When Gd/Si co-doped ZrO2 (6.25/3.12 cat.%, antipolar o-phase, Pbca) with 1.56% of its O sites vacant for charge balance (fully relaxed, single Zr29Gd2SiO63 SQS) is calculated with r2SCAN+rVV10, the mean net Bader charge of Gd is 2.21 e, the mean net Bader charge of Zr is 2.68 e, the mean net Bader charge of Si is 3.30 e and the mean net Bader charge of O is -1.36 e.

When the reaction HI* → H* + I* on N-terminated ε-TaN(10-11) is calculated with harmonic transition-state theory on optB88-vdW//rev-vdW-DF2 (remark: the same calculation in rev-vdW-DF2 missed its lab check on barriers), the base-10 logarithm of the forward reaction rate constant in s⁻¹ at 200 °C is 10.8, the base-10 logarithm of the forward reaction rate constant in s⁻¹ at 300 °C is 11.1, the base-10 logarithm of the forward reaction rate constant in s⁻¹ at 400 °C is 11.4, the lg(k_rev/s⁻¹) at 300 °C, site-normalised, unit coverages is -10.4 and the log₁₀ of the surface reaction probability per collision from the gas phase at 300 °C is 0.0.

We ran RPBE on the Cu vacancy on fcc Cu(311) (in a larger cell of 165 sites, ideal cut) (remark: not checked against measurements) and found that its formation energy relative to the bulk is 0.24 eV.

When a Si atom (bonded to H and 3 N) of intact adsorbed SiH(NMe2)3 on bare RuAl(110) (coverage 1.00 per nm²) is calculated with r2SCAN+rVV10 (remark: at best metastable, as a reacted form is lower), the bonded Si–H distance is 1.47 Å, the shortest Si–N bond length is 1.72 Å, the length of the longest silicon–nitrogen bond is 1.79 Å and the height above the topmost non-hydrogen atom of the adsorbate-free surface is 3.0 Å.

We ran RPBE-D3//r2SCAN+rVV10 on ZnEt2 adsorbed on bare wurtzite ZnO(10-10) (coverage 0.54 per nm², reacted: split into ZnC2H5 (on O) and C2H5 (on Zn), 1 Zn-C bond opened) (remark: not checked against measurements; other products may be lower) and found that its adsorption energy of the reacted state relative to the gas-phase molecule (negative if exothermic) is -1.75 eV.

We ran RPBE on rescaled r2SCAN geometries on a freestanding [100]-oriented nanowire, 0.8 nm in diameter, of molybdenum silicide MoSi2 (I4/mmm) (modeled as a periodic Mo4Si8 cell of 12 atoms) and found that its N(EF) is 0.804 states/(eV atom).

When the gas-phase reaction SbH2(SMe) → SbH2 + SMe is calculated with ωB97M(2)//PBE0-D3(BJ) (remark: not checked against measurements), the bond strength as the dissociation enthalpy at T = 298 K is 234.9 kJ mol⁻¹.

When the gas-phase reaction Al(CH3CH(CH3)O)(CH3)2 + Si(NH2)4 → Al(CH3CH(CH3)O)(CH3)(NH2) + Si(CH3)(NH2)3 (second reactant: a molecular model of an amino group; surface modeled: silicon nitride) is calculated with transition-state theory with Eckart tunneling on PBE0-D3(BJ)//ωB97X-D3(BJ) (remark: not checked against measurements; the pair has a much lower bound form, so the molecule may stay on the site instead; another of the model's groups binds in the highest saddle, which may lie too low), the log10 of the bimolecular rate constant in cm³/(molecule·s) at 100 °C (high-pressure limit) is -21.6, the log10 of the bimolecular rate constant in cm³/(molecule·s) at 200 °C (high-pressure limit) is -20.8, the log10 of the bimolecular rate constant in cm³/(molecule·s) at 300 °C (high-pressure limit) is -20.2 and the log10 of the bimolecular rate constant in cm³/(molecule·s) at 400 °C (high-pressure limit) is -19.8.

We ran RPBE//rev-vdW-DF2 on the reaction C2H5* → CH3* + CH2* on Ru/Si-terminated CsCl-type RuSi(110) and found that its energy barrier for the surface reaction from the adsorbed initial state is 2.06 eV.

We ran r2SCAN with HSE06 band edges on C substituting for Mg in magnesium oxide MgO (under the most favourable growth conditions for the dopant, Δμ_C = 0 eV and Δμ_Mg = -3.4 eV relative to the elemental phases) (remark: not checked against measurements) and found that its energy of formation for net charge +2 with the electron chemical potential at the VBM is -0.37 eV, its energy of formation for net charge +1 with the electron chemical potential at the VBM is 2.49 eV, its energy of formation for net charge 0 with the electron chemical potential at the VBM is 6.34 eV, its energy of formation for net charge -1 with the electron chemical potential at the VBM is 11.19 eV, its energy of formation for net charge -2 with the electron chemical potential at the VBM is 15.93 eV and its defect formation energy at mid-gap is 5.76 eV.

When the transition state of the gas-phase silylation WH2Cp2 + Si2H6 → WH(SiH3)Cp2 + SiH4 (singlet path) is calculated with ωB97X-D3(BJ), the r_Si–H (forming bond) is 2.31 Å and the Mayer bond order of the incipient Si···H bond is 0.10.

When interstitial H next to interstitial H in monoclinic ZrO2 (P21/c) (charge +1, spin 1/2, about C1 symmetry, nucleus: Zr with 7 O at 2.05 to 2.29 Å, 3.32 Å from the atom with the most spin) is calculated with HSE06 (remark: hardly checked against measurements for such a metal; this charge is never the stable one; much of the isotropic part may be the PAW potential's error; the isotropic part is numerically unsure by about 3 MHz; the orbital term is left out, and may be large; the isotropic part lacks core polarization), the ⁹¹Zr Fermi contact term A_iso is 8.90 MHz.

When the transition structure for gas-phase silyl-group transfer between NbF5 and Si2Cl6 to form Nb(SiCl3)F4 and SiCl3F (singlet PES) is calculated with ωB97X-D3(BJ), the magnitude of the imaginary wavenumber is 117 cm⁻¹, the d(Nb–Cl) of the additional bond between the reactants is 2.58 Å, the order of the additional niobium-chlorine bond between the two reacting species from Mayer analysis is 0.54 and the overall charge on the first reactant's atoms by Hirshfeld (stockholder) partitioning is 0.09 e.

We ran scalar-relativistic PBE0 on the Be + Al system (two neutral atoms in free space) (lowest-energy electronic solution found, vs. two non-interacting atoms) (remark: not checked against measurements) and found that its interaction potential at an internuclear distance of 1.2 Å is 11.88 eV, its interaction potential at an internuclear distance of 1.3 Å is 8.441 eV, its interaction potential at an internuclear distance of 1.4 Å is 5.794 eV, its interaction potential at an internuclear distance of 1.5 Å is 3.809 eV, its interaction potential at an internuclear distance of 1.6 Å is 2.370 eV and its interaction potential at an internuclear distance of 1.8 Å is 0.714 eV.

When W-O bond breaking by OH⁻(aq) in WO3 modeled as a WO2(OH)-OWO2OH cluster (no further explicit waters, etchant at 1 mol/L, hydrolysis) is calculated with ωB97M-V/SMD//B3LYP-D4 (remark: this method missed its lab check; the metal has fewer neighbors than in many solids, so may react far more easily than its film; the metal may hold too few waters; with so few waters the separated reactants lie too high, so the etchant seems too reactive; ωB97M-V's barriers on metals are below measured ones; forms with a further bridge, which can be much lower, were left out), the free energy of activation ΔG_act (25 °C, max. rise from reactants or any prior minimum) is 16.3 kJ mol⁻¹ and the base-10 logarithm of the per-bond Eyring rate in s⁻¹ at 25 °C and an etchant concentration of 1 mol L⁻¹ is 9.9.

We ran PBE0-D3(BJ)//ωB97X-D3(BJ) on gaseous RhCp(CO)(NMe3) (name: carbonyl(cyclopentadienyl)(trimethylamine)rhodium) (remark: not checked against measurements) and found that its first vertical ionization energy is 6.19 eV, its adiabatic ionization energy is 5.99 eV, its electron affinity (adiabatic) is 0.13 eV and its negative-ion vertical detachment energy is 1.25 eV.

When a 4-layer stack of BN in Ab Ca Ac Ca stacking (atomic planes listed from the bottom, A/B/C for anions and a/b/c for cations) is calculated with LDA (remark: not checked against measurements), the vdW gap d_vdW between layers 1 and 2 from the bottom (atomic plane to atomic plane) is 3.223 Å, the vdW gap d_vdW between layers 2 and 3 from the bottom (atomic plane to atomic plane) is 3.247 Å and the vdW gap d_vdW between layers 3 and 4 from the bottom (atomic plane to atomic plane) is 3.247 Å.

When P on Si's site in Si2CN4 (Aea2) is calculated with DD-RSH-CAM (remark: this method missed its lab check), the most positive stable charge is 1 e and the lowest thermodynamically stable charge state is -1 e.

We ran r2SCAN+rVV10 on C2H4 adsorbed on fluorinated α-Al2O3(0001), with 15.3 bridging F per nm² (coverage 0.73 per nm², intact) and found that its surface distortion energy is 0.00 eV, its E(adsorbate in adsorbed geometry) − E(relaxed free adsorbate) is 0.00 eV, its E_int between the deformed adsorbate and surface is -0.18 eV, its Ec^nl contribution to E_ads is -0.12 eV, its zero-point energy change upon adsorption (ΔZPE) is 0.02 eV and its highest harmonic wavenumber of the adsorbate is 3221 cm⁻¹.

When HCOOH on mono-H-terminated Si(100)-(2×1), both dimer atoms carrying one H each (molecularly adsorbed at 0.85 per nm²) is calculated with RPBE-D3//r2SCAN+rVV10 (remark: not checked against measurements; at best metastable, as a reacted form is lower in r2SCAN+rVV10), the adsorption energy, defined as E(adsorbate/surface) − E(surface) − E(free adsorbate) is -0.22 eV.

We ran r2SCAN+rVV10 on the band of the rock of CH3 bonded to C (2 modes per cell) at the reacting site before the step Et* + H* → C2H6 (earlier: C2H6 dissociates at a bond to H) on bare Ru(0001) (1.0 nm² cell) (remark: such values missed their lab check in r2SCAN+rVV10) and found that its intensity-weighted band center in the harmonic approximation is 1000 cm⁻¹ and its harmonic vibrational frequency upon H-to-D isotopic substitution is 761 cm⁻¹.

We ran RPBE//rev-vdW-DF2 on the reaction C2H6* → C2H5* + H* on Hf/N-terminated HfN(100) (remark: not checked against measurements; the program warned about an electronic state) and found that its ΔrE for separately adsorbed species is -0.12 eV.

We ran r2SCAN-D4/SMD//B3LYP-D4 with no outer waters on [SiF(OH)4]⁻ + HF = [SiF2(OH)3]⁻ + H2O (aqueous) (remark: not checked against measurements, and ωB97M-V/SMD's mean absolute error on binding constants is 8.1 log units) and found that its base-10 logarithm of the equilibrium constant at 25 °C is 11.8.

When a wurtzite-type Al0.67Sc0.33N(0001) capacitor with Ti-terminated TiN(111) electrodes at zero bias (8 cation planes thick, ordered alloy with zigzag chains of the rarer cation, rock-salt TiN strained to fit the film, single domain, with 1/3 N added for each outermost cation at its top interface) is calculated with RPBE on r2SCAN+rVV10 geometries (remark: not checked against measurements; the electrode is strained by up to 5.6%; an interface reacted), the energy of the up-polarized state relative to the down-polarized state is -0.77 J m⁻².

We ran LDA on wurtzite GaN with Zn on 4.17% of the cation sites and Zr on 4.17% of the cation sites (stress-free, one quasi-random Ga44Zn2Zr2N48 cell, single domain) (remark: the same calculation in r2SCAN+rVV10 missed its lab check) and found that its piezoelectric strain coefficient d33 is 3.5 pm/V, its piezoelectric strain coefficient d31 is -1.8 pm/V, its piezoelectric strain coefficient d15 is -3.6 pm/V and its d33,f with in-plane substrate clamping, along c is 2.52 pm/V.

When the gas-phase reaction e + AlCl2(PH3) → PH3⁺ + AlCl2 + 2e is calculated with PBE0-D3(BJ)//ωB97X-D3(BJ) (remark: not checked against measurements), the minimum energy thermochemically required for the reaction at 0 K is 10.34 eV.

We ran r2SCAN+rVV10 on BF3 adsorbed on unsupported graphene (molecularly adsorbed at 0.77 per nm²) (remark: not checked against measurements) and found that its adsorption energy, defined as E(adsorbate/surface) − E(surface) − E(free adsorbate) is -0.27 eV.

We ran r²SCAN on an N atom (bonded to 6 Ti at 2.02 to 2.16 Å; 3.4 Å from the defect's centre; 2.1 Å into the electrode from the electrode's outer plane) at interstitial H (3.1 Å into the electrode from the electrode's outer plane) in a stack of TiN(001)/HfO2(010)/TiN(001) heterostructure with HfO2 in the monoclinic phase (remark: one small model of the interface; the stack has a lower, rebuilt form) and found that its Bader partial charge q of nitrogen (ground state) is -1.83 e.

When pseudomorphic W on bare ZrN(100) (2 monolayers) is calculated with r2SCAN+rVV10, the surface work function is 4.24 eV, the shortest adlayer–N(substrate) interatomic distance, first adlayer is 2.15 Å, the net atomic charge from Bader analysis, per first-layer atom is 0.05 e, the abs(ms) per atom in the topmost layer, Hirshfeld partitioning is 0.09 μB and the top-layer εd relative to EF is 0.16 eV.

We ran HSE06 on interstitial H in amorphous In-Ga oxide (In:Ga = 1:1) (180-atom sample no. 5, Fermi level at the conduction band minimum, against ½H2) (remark: a learned potential made the glass; not checked against measurements; includes a lasting rearrangement of the glass) and found that its lowest formation energy over all sites for a hydroxyl next to two trapped electrons at charge -1 is 0.20 eV.

When gaseous AlMe2(CH2SiMe3) (name: dimethyl(trimethylsilylmethyl)aluminium) is calculated with binary-encounter-Bethe (BEB) theory on Hartree-Fock orbitals with an ωB97M-V threshold (remark: not checked against measurements), the maximum total ionisation cross section by electron impact is 23.6 Å² and the electron energy at the ionization cross section maximum is 70 eV.

We ran LDA on La/Mo co-substituted rutile TiO2 (2 La and 1 Mo per 8 f.u., each replacing one Ti) (stress-free P1 cell, most stable atomic arrangement found, axes from the ideal rutile unit cell (a ≤ b)) (remark: not checked against measurements; the rutile cell is partly reconstructed; the cell is polar, so this may be a frozen ferroelectric's response; undoped rutile TiO2 comes out much too soft; includes local shifts around the defects) and found that its ionic polarisation using formal charges is 31.3 μC/cm2.